Simulation summary

amorphous phase of MgSiO3, one H2O molecule, static geometry at the minimum-energy site of one simulation cell, centre 2.52 Å from the closest atom of the guest-free glass, closest contact H···O = 1.73 Å
functional: r2SCAN+rVV10
remark: a learned potential made the glass; for the intact gas, which may also react with the glass
harmonic wavenumber of the guest with the glass held still (7th highest mode): 340 cm-1
harmonic wavenumber of the guest with the glass held still (8th highest mode): 310 cm-1
harmonic wavenumber of the guest with the glass held still (9th highest mode): 130 cm-1

amorphous phase of MgAl2O4, one Kr atom, static geometry at the minimum-energy site of one simulation cell, centre 2.12 Å from the closest atom of the guest-free glass, closest contact Kr···O = 2.61 Å
functional: r2SCAN+rVV10
remark: a learned potential made the glass; bonds of the glass change
harmonic wavenumber of the guest with the glass held still (highest mode): 200 cm-1
harmonic wavenumber of the guest with the glass held still (2nd highest mode): 120 cm-1
harmonic wavenumber of the guest with the glass held still (3rd highest mode): 70 cm-1

amorphous phase of TiSi2O6, one triplet O2 molecule, static, min.-energy site, 1 cell, d(center–nearest atom) = 3.11 Å in pristine glass, min. contact d(O···O) = 3.11 Å
functional: r2SCAN+rVV10
remark: a learned potential made the glass; the search can miss sites where the gas takes an electron or reacts
harmonic wavenumber of the guest with the glass held still (highest mode): 1630 cm-1
harmonic wavenumber of the guest with the glass held still (2nd highest mode): 100 cm-1
harmonic wavenumber of the guest with the glass held still (3rd highest mode): 90 cm-1
harmonic wavenumber of the guest with the glass held still (4th highest mode): 80 cm-1
harmonic wavenumber of the guest with the glass held still (5th highest mode): 50 cm-1
harmonic wavenumber of the guest with the glass held still (6th highest mode): 40 cm-1

amorphous Si40O70 (SiOₓ, x = 1.75), one HF molecule, static geometry at the minimum-energy site of one simulation cell, centre 2.53 Å from the closest atom of the guest-free glass, closest contact H···O = 1.64 Å
functional: r2SCAN+rVV10
remark: the glass is a bond-switching model
harmonic wavenumber of the guest with the glass held still (highest mode): 3470 cm-1
harmonic wavenumber of the guest with the glass held still (2nd highest mode): 800 cm-1
harmonic wavenumber of the guest with the glass held still (3rd highest mode): 670 cm-1
harmonic wavenumber of the guest with the glass held still (4th highest mode): 200 cm-1
harmonic wavenumber of the guest with the glass held still (5th highest mode): 100 cm-1
harmonic wavenumber of the guest with the glass held still (6th highest mode): 70 cm-1

amorphous phase of WO3, one Ar atom, saddle-point configuration at one amorphous cell's bottleneck, nearest atom 3.4 Å from the bottleneck center in the gas-free matrix, minimum penetrant–matrix distance Ar–O 3.40 Å
functional: r2SCAN+rVV10
remark: a learned potential made the glass; its cells are open ones, with large voids; one of the path's saddles is unconfirmed, so the barrier may be too low
harmonic wavenumber of the guest with the glass held still (highest mode): 30 cm-1

amorphous phase of GeO2, one NH3 molecule, static geometry at the minimum-energy site of one simulation cell, centre 2.35 Å from the closest atom of the guest-free glass, closest contact N···Ge = 2.09 Å
functional: r2SCAN+rVV10
remark: a learned potential made the glass
harmonic wavenumber of the guest with the glass held still (7th highest mode): 770 cm-1
harmonic wavenumber of the guest with the glass held still (8th highest mode): 750 cm-1
harmonic wavenumber of the guest with the glass held still (9th highest mode): 380 cm-1
harmonic wavenumber of the guest with the glass held still (10th highest mode): 230 cm-1
harmonic wavenumber of the guest with the glass held still (11th highest mode): 210 cm-1
harmonic wavenumber of the guest with the glass held still (12th highest mode): 150 cm-1

amorphous phase of Ta2O5, one triplet O2 molecule, at one cell's bottleneck, in a ring of 6 Ta and 6 O atoms, centred 1.72 Å from the nearest atom of the undisturbed glass, closest contact O to O 2.51 Å, at the transition state
functional: r2SCAN+rVV10
remark: a learned potential made the glass; the search can miss sites where the gas takes an electron or reacts
harmonic wavenumber of the guest with the glass held still (highest mode): 1570 cm-1
harmonic wavenumber of the guest with the glass held still (2nd highest mode): 260 cm-1
harmonic wavenumber of the guest with the glass held still (3rd highest mode): 240 cm-1
harmonic wavenumber of the guest with the glass held still (4th highest mode): 210 cm-1
harmonic wavenumber of the guest with the glass held still (5th highest mode): 170 cm-1

amorphous SnO2, one Ar atom, at one cell's lowest site, centred 1.42 Å from the nearest atom of the undisturbed glass, closest contact Ar to O 2.47 Å, at rest
functional: r2SCAN+rVV10
remark: a learned potential made the glass; bonds of the glass change
harmonic wavenumber of the guest with the glass held still (highest mode): 310 cm-1
harmonic wavenumber of the guest with the glass held still (2nd highest mode): 170 cm-1
harmonic wavenumber of the guest with the glass held still (3rd highest mode): 140 cm-1

silicon-rich amorphous SiN:H containing 13 at.% hydrogen (modeled as Si52N56H16), one NH3 molecule, static geometry at the minimum-energy site of one simulation cell, centre 1.93 Å from the closest atom of the guest-free glass, closest contact N···H = 1.88 Å
functional: r2SCAN+rVV10
remark: the glass is a bond-switching model; for the intact gas, which may also react with the glass
harmonic wavenumber of the guest with the glass held still (7th highest mode): 450 cm-1
harmonic wavenumber of the guest with the glass held still (8th highest mode): 400 cm-1
harmonic wavenumber of the guest with the glass held still (9th highest mode): 210 cm-1
harmonic wavenumber of the guest with the glass held still (10th highest mode): 150 cm-1
harmonic wavenumber of the guest with the glass held still (11th highest mode): 120 cm-1
harmonic wavenumber of the guest with the glass held still (12th highest mode): 110 cm-1

amorphous phase of Zr2Al2O7, one N2 molecule, static geometry at the minimum-energy site of one simulation cell, centre 1.81 Å from the closest atom of the guest-free glass, closest contact N···O = 2.40 Å
functional: r2SCAN+rVV10
remark: a learned potential made the glass; bonds of the glass change; for the intact gas, which may also react with the glass
harmonic wavenumber of the guest with the glass held still (highest mode): 2420 cm-1
harmonic wavenumber of the guest with the glass held still (2nd highest mode): 340 cm-1
harmonic wavenumber of the guest with the glass held still (3rd highest mode): 290 cm-1
harmonic wavenumber of the guest with the glass held still (4th highest mode): 250 cm-1
harmonic wavenumber of the guest with the glass held still (5th highest mode): 200 cm-1
harmonic wavenumber of the guest with the glass held still (6th highest mode): 160 cm-1

amorphous phase of GeS2, one N2 molecule, at one cell's bottleneck, in a ring of 9 Ge and 9 S atoms, centred 2.42 Å from the nearest atom of the undisturbed glass, closest contact N to S 3.11 Å, at the transition state
functional: r2SCAN+rVV10
remark: a learned potential made the glass; the energy may include a settling of the glass
harmonic wavenumber of the guest with the glass held still (highest mode): 2480 cm-1
harmonic wavenumber of the guest with the glass held still (2nd highest mode): 170 cm-1
harmonic wavenumber of the guest with the glass held still (3rd highest mode): 150 cm-1
harmonic wavenumber of the guest with the glass held still (4th highest mode): 110 cm-1
harmonic wavenumber of the guest with the glass held still (5th highest mode): 90 cm-1

amorphous phase of InGaZnO4, one Kr atom, static geometry at the minimum-energy site of one simulation cell, centre 1.67 Å from the closest atom of the guest-free glass, closest contact Kr···O = 2.75 Å
functional: r2SCAN+rVV10
remark: a learned potential made the glass; bonds of the glass change; the energy may include a settling of the glass
harmonic wavenumber of the guest with the glass held still (highest mode): 170 cm-1
harmonic wavenumber of the guest with the glass held still (2nd highest mode): 150 cm-1
harmonic wavenumber of the guest with the glass held still (3rd highest mode): 110 cm-1

amorphous phase of GeSe, one N2 molecule, static geometry at the minimum-energy site of one simulation cell, centre 3.33 Å from the closest atom of the guest-free glass, closest contact N···Ge = 3.27 Å
functional: r2SCAN+rVV10
remark: a learned potential made the glass
harmonic wavenumber of the guest with the glass held still (highest mode): 2470 cm-1
harmonic wavenumber of the guest with the glass held still (2nd highest mode): 120 cm-1
harmonic wavenumber of the guest with the glass held still (3rd highest mode): 100 cm-1
harmonic wavenumber of the guest with the glass held still (4th highest mode): 100 cm-1
harmonic wavenumber of the guest with the glass held still (5th highest mode): 80 cm-1
harmonic wavenumber of the guest with the glass held still (6th highest mode): 50 cm-1

amorphous phase of La2Hf2O7, one H2O molecule, static geometry at the minimum-energy site of one simulation cell, centre 2.39 Å from the closest atom of the guest-free glass, closest contact H···O = 1.41 Å
functional: r2SCAN+rVV10
remark: a learned potential made the glass; for the intact gas, which may also react with the glass; a lower site may be missing
harmonic wavenumber of the guest with the glass held still (7th highest mode): 390 cm-1
harmonic wavenumber of the guest with the glass held still (8th highest mode): 300 cm-1
harmonic wavenumber of the guest with the glass held still (9th highest mode): 270 cm-1

amorphous phase of La2Si2O7, one Ne atom, static geometry at the minimum-energy site of one simulation cell, centre 2.55 Å from the closest atom of the guest-free glass, closest contact Ne···O = 2.59 Å
functional: r2SCAN+rVV10
remark: a learned potential made the glass
harmonic wavenumber of the guest with the glass held still (highest mode): 190 cm-1
harmonic wavenumber of the guest with the glass held still (2nd highest mode): 150 cm-1
harmonic wavenumber of the guest with the glass held still (3rd highest mode): 120 cm-1

amorphous phase of As2Se3, one He atom, static geometry at the minimum-energy site of one simulation cell, centre 3.1 Å from the closest atom of the guest-free glass, closest contact He···As = 3.20 Å
functional: r2SCAN+rVV10
remark: a learned potential made the glass
harmonic wavenumber of the guest with the glass held still (highest mode): 180 cm-1
harmonic wavenumber of the guest with the glass held still (2nd highest mode): 100 cm-1
harmonic wavenumber of the guest with the glass held still (3rd highest mode): 70 cm-1

amorphous phase of Al2SiO5, one Ne atom, static geometry at the minimum-energy site of one simulation cell, centre 2.59 Å from the closest atom of the guest-free glass, closest contact Ne···O = 2.64 Å
functional: r2SCAN+rVV10
remark: a learned potential made the glass
harmonic wavenumber of the guest with the glass held still (highest mode): 150 cm-1
harmonic wavenumber of the guest with the glass held still (2nd highest mode): 130 cm-1
harmonic wavenumber of the guest with the glass held still (3rd highest mode): 80 cm-1

amorphous phase of Al3O3N, one triplet O2 molecule, at one cell's bottleneck, in a ring of 5 Al and 5 O atoms, centred 1.22 Å from the nearest atom of the undisturbed glass, closest contact O to O 1.98 Å, at the transition state
functional: r2SCAN+rVV10
remark: a learned potential made the glass; bonds of the glass change; the search can miss sites where the gas takes an electron or reacts; for the intact gas, which may also react with the glass; the gas is partly an ion, which semilocal DFT favours; some of the gas's spin passes to the glass; a lower path may be missing
harmonic wavenumber of the guest with the glass held still (highest mode): 1120 cm-1
harmonic wavenumber of the guest with the glass held still (2nd highest mode): 510 cm-1
harmonic wavenumber of the guest with the glass held still (3rd highest mode): 370 cm-1
harmonic wavenumber of the guest with the glass held still (4th highest mode): 300 cm-1
harmonic wavenumber of the guest with the glass held still (5th highest mode): 270 cm-1

non-crystalline SiO2 of normal mass density from a bond-switching simulation, one Cl2 molecule, static geometry at the minimum-energy site of one simulation cell, centre 3.1 Å from the closest atom of the guest-free glass, closest contact Cl···O = 3.15 Å
functional: r2SCAN+rVV10
remark: the glass is a bond-switching model
harmonic wavenumber of the guest with the glass held still (highest mode): 550 cm-1
harmonic wavenumber of the guest with the glass held still (2nd highest mode): 110 cm-1
harmonic wavenumber of the guest with the glass held still (3rd highest mode): 100 cm-1
harmonic wavenumber of the guest with the glass held still (4th highest mode): 70 cm-1
harmonic wavenumber of the guest with the glass held still (5th highest mode): 40 cm-1
harmonic wavenumber of the guest with the glass held still (6th highest mode): 20 cm-1

amorphous phase of Ga2O3, one Ar atom, static geometry at the minimum-energy site of one simulation cell, centre 1.28 Å from the closest atom of the guest-free glass, closest contact Ar···O = 2.69 Å
functional: r2SCAN+rVV10
remark: a learned potential made the glass; bonds of the glass change
harmonic wavenumber of the guest with the glass held still (highest mode): 210 cm-1
harmonic wavenumber of the guest with the glass held still (2nd highest mode): 120 cm-1
harmonic wavenumber of the guest with the glass held still (3rd highest mode): 90 cm-1

hydrogenated a-C containing 36 atom % H (C96H54 supercell), one CO2 molecule, at one cell's bottleneck, in a ring of 23 C atoms, centred 1.52 Å from the nearest atom of the undisturbed glass, closest contact O to H 1.83 Å, at the transition state
functional: r2SCAN+rVV10
remark: the glass is a bond-switching model; for the intact gas, which may also react with the glass
harmonic wavenumber of the guest with the glass held still (7th highest mode): 190 cm-1
harmonic wavenumber of the guest with the glass held still (8th highest mode): 110 cm-1